Simulation summary

Crystal & Symmetry & System & Theory & Remark & Common logarithm of the permeability coefficient in atoms per metre per second at 100 °C & Common logarithm of the permeability coefficient in atoms per metre per second at 400 °C & Common logarithm of the permeability coefficient in atoms per metre per second at 800 °C \\
\hline
OsAl & Pm-3m & interstitial He (He_i) diffusion, under 1 bar of He, as if the solution stayed dilute and no compound formed & r2SCAN + harmonic transition-state theory & not checked against measurements & -60.4 & -26.1 & -10.2 \\
Ta5N6 & P63/mcm & interstitial O (O_i) diffusion, in the fastest direction, along [001], under 1 bar of O2, as if the solution stayed dilute and no compound formed & PBEsol + harmonic transition-state theory on rescaled r2SCAN geometries and vibrations & not checked against measurements; the real crystal is probably full of vacancies, unlike this ideal one; a lower path may have been missed & -19.0 & -2.6 & 5.1 \\
Ti & P63/mmc & Cl migration by the interstitial mechanism, in the fastest direction, within the (001) plane, under 1 bar of Cl2, as if the solution stayed dilute and no compound formed & RPBE + harmonic transition-state theory on rescaled r2SCAN geometries and vibrations & not checked against measurements & 1.5 & 8.6 & 11.9 \\
molybdenum mononitride (MoN) & Pnma & interstitial Cl (Cl_i) diffusion, at rest Cl takes a site of N and pushes that atom out, in the fastest direction, along [010], under 1 bar of Cl2, as if the solution stayed dilute and no compound formed & r2SCAN + harmonic transition-state theory & not checked against measurements; the defect's cell may have distorted, which slightly raises its energy; the small cell strains the interstitial, raising its energy; the small cell strains the saddle, raising its energy; an unconverged hop may be higher; a lower path may have been missed & -127.8 & -63.2 & -33.2 \\
elemental silver (Ag) & Fm-3m & interstitial N (N_i) diffusion, under 1 bar each of NH3 and H2, as if the solution stayed dilute and no compound formed & r2SCAN+rVV10 + harmonic transition-state theory on rescaled r2SCAN geometries and vibrations & the same calculation in r2SCAN missed its lab check on diffusivities & -35.1 & -8.7 & 3.8 \\
VC & Fm-3m & F migration by the interstitial mechanism, at rest F takes a site of C and pushes that atom out, under 1 bar each of HF and H2, as if the solution stayed dilute and no compound formed & RPBE + harmonic transition-state theory on rescaled r2SCAN geometries and vibrations & not checked against measurements; run without spin, though r2SCAN would give the crystal moments; the small cell strains the saddle, raising its energy; a lower path may have been missed & -67.5 & -28.9 & -11.0 \\
NiSi2 & Fm-3m & N migration by the interstitial mechanism, under 1 bar each of NH3 and H2, as if the solution stayed dilute and no compound formed & RPBE + harmonic transition-state theory on rescaled r2SCAN geometries and vibrations & not checked against measurements & -10.2 & 5.2 & 12.4 \\
ZrSi2 & Cmcm & Cl migration by the interstitial mechanism, at rest Cl takes a site of Si and pushes that atom out, in the fastest direction, along [100], under 1 bar of Cl2, as if the solution stayed dilute and no compound formed & PBEsol + harmonic transition-state theory on rescaled r2SCAN geometries and vibrations & not checked against measurements; one saddle of the network is mostly a move of host atoms, with an assumed prefactor; reaching this path from the most stable site may cost more & -51.1 & -20.5 & -6.2 \\
trinickel silicide (Ni3Si) & Pm-3m & interstitial I (I_i) diffusion, at rest I takes a site of Si and pushes that atom out, under 1 bar each of HI and H2, as if the solution stayed dilute and no compound formed & r2SCAN + harmonic transition-state theory & not checked against measurements; the lowest interstitial has a host atom off its site, which may take a high barrier to reach; the whole cell distorts with the interstitial, so it may depend much on the cell's size; the small cell strains the interstitial, raising its energy; the small cell strains the saddle, raising its energy; one saddle of the network is mostly a move of host atoms, with an assumed prefactor; a lower path may have been missed; reaching this path from the most stable site may cost more & -119.6 & -58.8 & -30.5 \\
Ta4N3 & I4/mmm & interstitial F (F_i) diffusion, on the way F takes a site of N and pushes that atom out, in the fastest direction, nearly isotropic, under 1 bar of F2, as if the solution stayed dilute and no compound formed & r2SCAN+rVV10 + harmonic transition-state theory on rescaled r2SCAN geometries and vibrations & not checked against measurements & -16.7 & -1.1 & 6.1 \\
TaB2 & P6/mmm & F migration by the interstitial mechanism, in the fastest direction, within the (001) plane, under 1 bar of F2, as if the solution stayed dilute and no compound formed & r2SCAN + harmonic transition-state theory & not checked against measurements; the real crystal is probably full of vacancies, unlike this ideal one & -31.8 & -9.8 & 0.5 \\
rhenium (Re) & P63/mmc & interstitial F (F_i) diffusion, in the fastest direction, along [001], under 1 bar each of HF and H2, as if the solution stayed dilute and no compound formed & r2SCAN+rVV10 + harmonic transition-state theory on rescaled r2SCAN geometries and vibrations & not checked against measurements; reaching this path from the most stable site may cost more & -56.3 & -23.5 & -8.3 \\
NbAl3 & I4/mmm & S migration by the interstitial mechanism, in the fastest direction, nearly isotropic, under 1 bar each of H2S and H2, as if the solution stayed dilute and no compound formed & RPBE + harmonic transition-state theory on rescaled r2SCAN geometries and vibrations & not checked against measurements; reaching this path from the most stable site may cost more & -47.6 & -17.5 & -3.3 \\
cobalt metal (Co) & Fm-3m & interstitial P (P_i) diffusion, ferromagnetic, under 1 bar of P2, as if the solution stayed dilute and no compound formed & RPBE + harmonic transition-state theory & not checked against measurements & -4.5 & 5.7 & 10.5 \\
WC & P-6m2 & P migration by the interstitial mechanism, at rest P takes a site of C and pushes that atom out, in the fastest direction, within the (001) plane, under 1 bar each of PH3 and H2, as if the solution stayed dilute and no compound formed & PBEsol + harmonic transition-state theory on rescaled r2SCAN geometries and vibrations & not checked against measurements; the small cell strains the interstitial, raising its energy; the small cell strains the saddle, raising its energy; the barrier within one plane is at rougher settings; one saddle of the network is mostly a move of host atoms, with an assumed prefactor; one hop wasn't confirmed by a DFT saddle, so a barrier may be higher & -79.1 & -33.8 & -12.7 \\
ZrC & Fm-3m & F migration by the interstitial mechanism, at rest F takes a site of C and pushes that atom out, under 1 bar of F2, as if the solution stayed dilute and no compound formed & RPBE + harmonic transition-state theory on rescaled r2SCAN geometries and vibrations & not checked against measurements; reaching this path from the most stable site may cost more; beyond the dilute limit, so only a formal value & -21.3 & -3.7 & 4.5 \\